Pa$_{2}$Se$_{5}$Sr (I4/mcm) by r2SCAN+rVV10 -> magnetic moment 0.25 Bohr magnetons per atom
Li$_{4}$O$_{6}$SbSc (C2) by HSE06 -> calculated bandgap 5.56 eV
MgPd$_{4}$Sn$_{2}$ (R-3m) by r2SCAN -> calculated bandgap 0.00 eV
Ag8In (I4/mmm) by r2SCAN -> ε$_{2}$ at 0.5 eV excluding the intraband (Drude) term 85, ε$_{2}$ at 0.75 eV excluding the intraband (Drude) term 42, ε$_{2}$ at 1 eV excluding the intraband (Drude) term 17, ε$_{2}$ at 1.25 eV excluding the intraband (Drude) term 7.6, ε$_{2}$ at 1.5 eV excluding the intraband (Drude) term 4.2, ε$_{2}$ at 2 eV excluding the intraband (Drude) term 2.1